| compound | symmetry | system | theory | remark | net magnetization [μ_B/atom] |
|---|---|---|---|---|---|
| FeV2Si2 | P4/mbm, No. 127 | - | HLE17 | - | 0.80 |
| HfMoSn2Se8 | C2/m, No. 12 | - | mBEEF | - | 0.16 |
| PdNi2 | P-3m1, No. 164 | - | DFT (PBEsol) | doubtful | 0.56 |
| VTiNbS6 | Cm | - | DFT (LDA) | doubtful: the smearing may have much effect on the result | 0.06 |
| MnAl2TiO6 | R3, No. 146 | - | BLYP+U | not the ground state | 0.50 |
| Na2ZnMnCl6 | R3, No. 146 | with the lattice vectors of Na2CdMnCl6 | hybrid DFT (HSE06) | - | 0.50 |
| CoPt2In3 | P-3m1 | - | PBEsol+SOC | - | 0.19 |
| AlB2-type CrB2 | P6/mmm, No. 191 | - | DFT (PBEsol) | - | 0.22 |